Calculated properties

Y2Zr4Ga3C3 (C2/c) was studied in DFT-r2SCAN, where its mean Bader charge (Y) equals 1.70 e, its mean Bader charge (Zr) equals 1.64 e, its mean Bader charge (Ga) equals -1.16 e and its mean Bader charge (C) equals -2.16 e. Yb5Ge4 (Pnma) was studied in DFT-r2SCAN, where its mean Bader charge (Yb) equals 1.37 e and its mean Bader charge (Ge) equals -1.71 e. Fe3Ir3Si2 (R3m) was studied in DFT-r2SCAN, where its mean Bader charge (Fe) equals 0.57 e, its mean Bader charge (Ir) equals -1.10 e and its mean Bader charge (Si) equals 0.80 e. Within DFT-r2SCAN, Y2NiAlSi (Imm2) is found to have a mean Bader charge (Y) of 1.55 e, a mean Bader charge (Ni) of -1.56 e, a mean Bader charge (Al) of 0.41 e and a mean Bader charge (Si) of -1.95 e. PdCu2Zn5 (I4/mmm) was studied in DFT-r2SCAN, where its mean Bader charge (Pd) equals -0.65 e, its mean Bader charge (Cu) equals -0.18 e and its mean Bader charge (Zn) equals 0.20 e. Within r2SCAN+rVV10, C15H19NO2S (P-1) is found to have a mean Bader charge (C) of 0.03 e, a mean Bader charge (H) of 0.05 e, a mean Bader charge (O) of -1.38 e, a mean Bader charge (N) of -1.07 e and a mean Bader charge (S) of 2.55 e. Within r2SCAN+rVV10, Y2MnCo (R3m) is found to have a mean Bader charge (Y) of 1.14 e, a mean Bader charge (Mn) of -0.71 e and a mean Bader charge (Co) of -1.58 e. Sc5Co4Ru (P4/mmm) was studied in DFT-r2SCAN, where its mean Bader charge (Sc) equals 1.43 e, its mean Bader charge (Co) equals -1.38 e and its mean Bader charge (Ru) equals -1.65 e. Heusler Co2ZrAl was studied in DFT-r2SCAN, where its mean Bader charge (Co) equals -1.33 e, its mean Bader charge (Zr) equals 1.44 e and its mean Bader charge (Al) equals 1.23 e. Zr3NbAl12 (P4mm) was studied in DFT-r2SCAN, where its mean Bader charge (Zr) equals 0.80 e, its mean Bader charge (Nb) equals -0.38 e and its mean Bader charge (Al) equals -0.17 e. Cs2TiTe2Se (P-1) was studied in r2SCAN+rVV10, where its mean Bader charge (Cs) equals 0.79 e, its mean Bader charge (Ti) equals 1.57 e, its mean Bader charge (Te) equals -1.03 e and its mean Bader charge (Se) equals -1.08 e. Within DFT-r2SCAN, Ca7TiN6 (Ibam) is found to have a mean Bader charge (Ca) of 1.41 e, a mean Bader charge (Ti) of 1.90 e and a mean Bader charge (N) of -1.96 e. Within DFT-r2SCAN, LiLa3B2O8 (P-3m1) is found to have a mean Bader charge (Li) of 0.90 e, a mean Bader charge (La) of 2.16 e, a mean Bader charge (B) of 2.41 e and a mean Bader charge (O) of -1.52 e. Sc6AsO12 (R-3) was studied in DFT-r2SCAN, where its mean Bader charge (Sc) equals 2.11 e, its mean Bader charge (As) equals 2.88 e and its mean Bader charge (O) equals -1.30 e. Within DFT-r2SCAN, Rb3GaO3 (C2/m) is found to have a mean Bader charge (Rb) of 0.82 e, a mean Bader charge (Ga) of 1.77 e and a mean Bader charge (O) of -1.41 e. Within r2SCAN+rVV10, BN (Fmm2) is found to have a mean Bader charge (B) of 2.30 e and a mean Bader charge (N) of -2.30 e. Sr2Cu3Ga5 (P-4m2) was studied in DFT-r2SCAN, where its mean Bader charge (Sr) equals 1.37 e, its mean Bader charge (Cu) equals -0.41 e and its mean Bader charge (Ga) equals -0.30 e. AuScSe2 (R-3m) was studied in r2SCAN+rVV10, where its mean Bader charge (Au) equals 0.08 e, its mean Bader charge (Sc) equals 1.80 e and its mean Bader charge (Se) equals -0.94 e. Ba2ZnAlF9 (Pnma) was studied in DFT-r2SCAN, where its mean Bader charge (Ba) equals 1.76 e, its mean Bader charge (Zn) equals 1.50 e, its mean Bader charge (Al) equals 2.63 e and its mean Bader charge (F) equals -0.85 e. Within r2SCAN+rVV10, CuMnTe4 (P2/m) is found to have a mean Bader charge (Cu) of 0.20 e, a mean Bader charge (Mn) of 0.89 e and a mean Bader charge (Te) of -0.27 e. Y6ScIn5 (Immm) was studied in DFT-r2SCAN, where its mean Bader charge (Y) equals 1.33 e, its mean Bader charge (Sc) equals 0.58 e and its mean Bader charge (In) equals -1.72 e. Within DFT-r2SCAN, Ba2Pd6AuB (R-3m) is found to have a mean Bader charge (Ba) of 1.29 e, a mean Bader charge (Pd) of -0.36 e, a mean Bader charge (Au) of -0.68 e and a mean Bader charge (B) of 0.23 e. InSb3 (Cmcm) was studied in r2SCAN+rVV10, where its mean Bader charge (In) equals 0.49 e and its mean Bader charge (Sb) equals -0.16 e. Bi2ZnS4 (C2/m) was studied in DFT-r2SCAN, where its mean Bader charge (Bi) equals 1.36 e, its mean Bader charge (Zn) equals 1.01 e and its mean Bader charge (S) equals -0.93 e. YAg3 (Pm-3n) was studied in DFT-r2SCAN, where its mean Bader charge (Y) equals 1.70 e and its mean Bader charge (Ag) equals -0.57 e. Within r2SCAN+rVV10, Cs2ScGaSe4 (Fddd) is found to have a mean Bader charge (Cs) of 0.82 e, a mean Bader charge (Sc) of 1.70 e, a mean Bader charge (Ga) of 0.99 e and a mean Bader charge (Se) of -1.08 e. Rb2LaCeSe4 (P2/m) was studied in r2SCAN+rVV10, where its mean Bader charge (Rb) equals 0.79 e, its mean Bader charge (La) equals 1.86 e, its mean Bader charge (Ce) equals 1.82 e and its mean Bader charge (Se) equals -1.31 e. ZrTaAl6 (P4/mmm) was studied in DFT-r2SCAN, where its mean Bader charge (Zr) equals 0.80 e, its mean Bader charge (Ta) equals -0.98 e and its mean Bader charge (Al) equals 0.03 e. Within r2SCAN+U, Li2Cu2TeO6 (C2/m) is found to have a mean Bader charge (Li) of 0.91 e, a mean Bader charge (Cu) of 1.18 e, a mean Bader charge (Te) of 3.39 e and a mean Bader charge (O) of -1.26 e. MnSn2 (manganese distannide) (I4/mcm) was studied in DFT-r2SCAN, where its mean Bader charge (Mn) equals 0.28 e and its mean Bader charge (Sn) equals -0.14 e. LaAu6Al3 (P1) was studied in DFT-r2SCAN, where its mean Bader charge (La) equals 1.73 e, its mean Bader charge (Au) equals -1.21 e and its mean Bader charge (Al) equals 1.85 e. Fr3(B12H12)Cl (R-3m) was studied in DFT-r2SCAN, where its mean Bader charge (Fr) equals 0.89 e, its mean Bader charge (B) equals 0.50 e, its mean Bader charge (H) equals -0.66 e and its mean Bader charge (Cl) equals -0.86 e.